* low-density a-InGaZnO4 (ρ = 5.53 g/cm³), O atom (bonded to 1 In, 1 Ga and 1 Zn; 3.16 Å from the defect) at interstitial H (charge -1; as H on metal; nearest metals Zn at 1.7 Å, In at 1.9 Å, Ga at 3.1 Å, Ga at 3.4 Å and Zn at 3.4 Å): LAK on r²SCAN geometries (remark: such values missed their lab check; a learned potential made the glass; usually not the lowest form at this charge) oxygen-17 quadrupolar coupling C_Q 4.69 MHz
* a-InGaZnO (In:Ga:Zn = 1:2:1), O atom (bonded to 1 In, 1 Ga and 1 Zn; 2.58 Å from the defect) at interstitial H (charge -1; as H on metal; nearest metals Ga at 1.5 Å, Ga at 2.7 Å, In at 2.8 Å, Ga at 3.0 Å and Ga at 3.0 Å): LAK on r²SCAN geometries (remark: such values missed their lab check; a learned potential made the glass; usually not the lowest form at this charge; includes a lasting rearrangement of the glass) oxygen-17 quadrupolar coupling C_Q 5.31 MHz
* a-InGaZnO (In:Ga:Zn = 4:1:1), O atom (bonded to 2 In and 1 Ga; 3.99 Å from the defect) at interstitial H (charge +1; as a hydroxyl; nearest metals In at 2.6 Å, In at 2.6 Å, In at 2.7 Å, In at 3.2 Å and In at 3.5 Å): HSE06 on r²SCAN geometries (remark: such values missed their lab check; a learned potential made the glass; the structure isn't a minimum in HSE06) oxygen-17 quadrupolar coupling C_Q 5.21 MHz
* amorphous In-Ga oxide (In:Ga = 3:1), O atom (bonded to 4 In; 3.41 Å from the defect) at an O vacancy (charge 0; the missing O was bonded to 3 In; nearest metals In at 1.7 Å, In at 2.0 Å, In at 2.1 Å, In at 3.7 Å and In at 3.7 Å): DFT-r2SCAN (remark: such values missed their lab check; a learned potential made the glass; the structure isn't a minimum in HSE06; it may ionize in a larger cell) oxygen-17 quadrupolar coupling C_Q -1.17 MHz, quadrupole asymmetry parameter η 0.13